[r2SCAN+rVV10] Mg-substituted rocksalt CaO (1 Mg_Ca per 16-f.u. cell), stress-free, space group Im-3m (remark: not checked against measurements): effective coordination number of Mg = 6, largest displacement of Mg from its ideal site = 0.00 Å, largest displacement of O from its ideal site = 0.09 Å